When a surface Ru atom (bonded to 9 Ru, and to Br of the adsorbate; level with the adsorbate-free surface's top heavy atom; one of 4 alike) beside intact adsorbed TiBr4 on bare Ru(0001) slab (at a coverage of 0.99/nm²) is calculated with r²SCAN+rVV10 (remark: partly dissociated, with a bond stretched by over 18%), the shortest Ru–Ru bond is 2.57 Å, the maximum bond distance r_max(Ru–Ru) is 2.75 Å and the Ru–Br bond length to the adsorbate is 2.68 Å.